NiRh₄ZnIn₂ (space group P4/mmm, #123) was studied in DFT (r2SCAN), where its Ni–Rh nearest-neighbor distance equals 2.66 Å, its Rh–In nearest-neighbor distance equals 2.66 Å and its Rh–Zn nearest-neighbor distance equals 2.69 Å.
Within DFT (r2SCAN), Ni₂SbAs₃ (space group Pm, #6) is found to have a Ni–As nearest-neighbor distance of 2.32 Å and a Ni–Sb nearest-neighbor distance of 2.48 Å.
Ba₃PaV₂O₉ (space group Cm, #8) was studied in r²SCAN+U, where its V–O nearest-neighbor distance equals 1.82 Å, its Pa–O nearest-neighbor distance equals 2.14 Å and its Ba–O nearest-neighbor distance equals 2.82 Å.
Mg₂ZrPt₃ (space group P3̄m1, #164) was studied in DFT (r2SCAN), where its Mg–Pt nearest-neighbor distance equals 2.72 Å and its Zr–Pt nearest-neighbor distance equals 2.72 Å.
Within r²SCAN+rVV10, BaAu₂SnS₄ (space group I222, #23) is found to have an Au–S nearest-neighbor distance of 2.33 Å, a Sn–S nearest-neighbor distance of 2.43 Å and a Ba–S nearest-neighbor distance of 3.27 Å.
Within DFT (r2SCAN), YTaRh2 (space group P4/mmm) is found to have a Ta–Rh nearest-neighbor distance of 2.68 Å and an Y–Rh nearest-neighbor distance of 3.11 Å.
RbTl₂AuO₂ (space group Pnnm, #58) was studied in r²SCAN+rVV10, where its Au–O nearest-neighbor distance equals 2.01 Å, its Tl–O nearest-neighbor distance equals 2.36 Å and its Rb–O nearest-neighbor distance equals 2.83 Å.
Within DFT (r2SCAN), SrMg₂Zn₂ (space group C2/m, #12) is found to have a shortest Zn–Zn bond length of 2.58 Å, a Mg–Zn nearest-neighbor distance of 2.76 Å and a Sr–Zn nearest-neighbor distance of 3.25 Å.
NaLaBr₄ (space group P2/c, #13) was studied in r²SCAN+rVV10, where its La–Br nearest-neighbor distance equals 2.86 Å and its Na–Br nearest-neighbor distance equals 2.89 Å.
Within r²SCAN+rVV10, C2H4CdCl2N4 (space group P21/c) is found to have a N–H nearest-neighbor distance of 1.01 Å, a C–N nearest-neighbor distance of 1.17 Å, a Cd–N nearest-neighbor distance of 2.32 Å, a H–Cl nearest-neighbor distance of 2.32 Å and a Cd–Cl nearest-neighbor distance of 2.59 Å.
K₂FeTeO₆ (space group R3̄m, #166) was studied in r²SCAN+U, where its Fe–O nearest-neighbor distance equals 1.91 Å, its Te–O nearest-neighbor distance equals 1.91 Å and its K–O nearest-neighbor distance equals 2.71 Å.
CrRu₂Zn₂ (space group I4/mmm, #139) was studied in DFT (r2SCAN), where its Cr–Ru nearest-neighbor distance equals 2.54 Å and its shortest Zn–Zn bond length equals 2.60 Å.
Mg₂Ti₂Pt₃ (space group R3m, #160) was studied in DFT (r2SCAN), where its Mg–Pt nearest-neighbor distance equals 2.62 Å and its Ti–Pt nearest-neighbor distance equals 2.62 Å.
Ba3YNb2O9 (space group P-3m1) was studied in DFT (r2SCAN), where its Nb–O nearest-neighbor distance equals 1.97 Å, its Y–O nearest-neighbor distance equals 2.23 Å and its Ba–O nearest-neighbor distance equals 2.93 Å.
RbNa(BF₄)₂ (space group R3̄m, #166) was studied in DFT (r2SCAN), where its B–F nearest-neighbor distance equals 1.39 Å, its Na–F nearest-neighbor distance equals 2.37 Å and its Rb–F nearest-neighbor distance equals 2.91 Å.
ScHf₂Ti₃ (space group P6̄2m, #189) was studied in DFT (r2SCAN), where its Hf–Ti nearest-neighbor distance equals 2.99 Å and its Sc–Ti nearest-neighbor distance equals 3.02 Å.